Calculated properties

CB electrons in orthorhombic BaBe2B2O6 (#70) was studied in r2SCAN with spin–orbit coupling, where its Seebeck coefficient at 900 K (doping 1e+18 per cm³) equals -656 μV/K, its Seebeck coefficient at 900 K (doping 1e+19 per cm³) equals -459 μV/K, its Seebeck coefficient at 900 K (doping 1e+20 per cm³) equals -272 μV/K and its Seebeck coefficient at 900 K (doping 1e+21 per cm³) equals -116 μV/K. P-type conduction in monoclinic Ba3P14 (#14) was studied in HSE06 with spin–orbit coupling, where its Seebeck coefficient at 900 K (doping 1e+18 per cm³) equals 757 μV/K, its Seebeck coefficient at 900 K (doping 1e+19 per cm³) equals 559 μV/K, its Seebeck coefficient at 900 K (doping 1e+20 per cm³) equals 361 μV/K and its Seebeck coefficient at 900 K (doping 1e+21 per cm³) equals 170 μV/K. P-type conduction in tetragonal sodium tetrathiostannate (Na4SnS4) (#114) was studied in r2SCAN with spin–orbit coupling, where its Seebeck coefficient at 900 K (doping 1e+18 per cm³) equals 769 μV/K, its Seebeck coefficient at 900 K (doping 1e+19 per cm³) equals 570 μV/K, its Seebeck coefficient at 900 K (doping 1e+20 per cm³) equals 373 μV/K and its Seebeck coefficient at 900 K (doping 1e+21 per cm³) equals 186 μV/K. Within r2SCAN with spin–orbit coupling, CB electrons in orthorhombic Sn2Ca3O7 (#63) is found to have a Seebeck coefficient at 900 K (doping 1e+18 per cm³) of -534 μV/K, a Seebeck coefficient at 900 K (doping 1e+19 per cm³) of -338 μV/K and a Seebeck coefficient at 900 K (doping 1e+20 per cm³) of -156 μV/K. Within r2SCAN with spin–orbit coupling, CB electrons in cubic Mg3NF3 (#221) is found to have a Seebeck coefficient at 900 K (doping 1e+18 per cm³) of -522 μV/K, a Seebeck coefficient at 900 K (doping 1e+19 per cm³) of -326 μV/K and a Seebeck coefficient at 900 K (doping 1e+20 per cm³) of -146 μV/K. Holes in In2SiTe6 (C2/c) was studied in HSE06 with spin–orbit coupling, where its Seebeck coefficient at 900 K (doping 1e+18 per cm³) equals 602 μV/K, its Seebeck coefficient at 900 K (doping 1e+19 per cm³) equals 527 μV/K, its Seebeck coefficient at 900 K (doping 1e+20 per cm³) equals 329 μV/K and its Seebeck coefficient at 900 K (doping 1e+21 per cm³) equals 130 μV/K. Within r2SCAN with spin–orbit coupling, CB electrons in orthorhombic SnAu2CaS4 (#23) is found to have a Seebeck coefficient at 900 K (doping 1e+18 per cm³) of -552 μV/K, a Seebeck coefficient at 900 K (doping 1e+19 per cm³) of -356 μV/K, a Seebeck coefficient at 900 K (doping 1e+20 per cm³) of -172 μV/K and a Seebeck coefficient at 900 K (doping 1e+21 per cm³) of -55 μV/K. CB electrons in hexagonal elpasolite AlNaCs2F6 was studied in HSE06 with spin–orbit coupling, where its Seebeck coefficient at 900 K (doping 1e+18 per cm³) equals -538 μV/K, its Seebeck coefficient at 900 K (doping 1e+19 per cm³) equals -341 μV/K and its Seebeck coefficient at 900 K (doping 1e+20 per cm³) equals -158 μV/K.